{"formula": "β-Ga2O3 (C2/m) with Bi on 8.33% of the Ga sites (3.2×10²¹ cm⁻³)", "case": "periodic array of neutral dopants, site beside 6 O, at the undoped r2SCAN lattice, site symmetry m", "xc": "r²SCAN", "remark": "not checked against measurements", "mean nearest-neighbour distance of bismuth [Å]": 2.282, "shortest nearest-neighbour bond length at the bismuth atom [Å]": 2.216, "maximum nearest-neighbour distance of Bi [Å]": 2.336, "displacement of the Bi atom from its ideal lattice site [Å]": 0.29, "mean bond distance between the atom to be replaced and its first neighbours in the perfect host crystal [Å]": 1.998}